{"compound": "Co2NiFe", "space_group": "No. 139", "method": "PET-OMat-S (machine-learned potential)", "volume [A^3/atom]": 11}
{"compound": "HfZrO4", "space_group": "No. 119", "method": "PBE", "compression modulus [GPa]": 179}